Ni3Rh2Cu (Fddd, no. 70) | r2SCAN | shortest Ni–Cu bond length 2.54 Å | shortest Ni–Rh bond length 2.55 Å
Hf4Rh7Ge6 (Im-3m, no. 229) | r2SCAN | shortest Rh–Ge bond length 2.53 Å | shortest Hf–Rh bond length 2.87 Å
Ba3Ag2Au3 (Cmcm, no. 63) | r2SCAN | shortest Ag–Au bond length 2.81 Å | shortest Ba–Au bond length 3.39 Å
barium molybdate (P2_1/m, no. 11) | r2SCAN | shortest Mo–O bond length 1.76 Å | shortest Ba–O bond length 2.60 Å